Calculated properties

TaS2 (tantalum disulfide) in R-3m, rhombohedral by r2SCAN-L -> calculated band gap 0.00 eV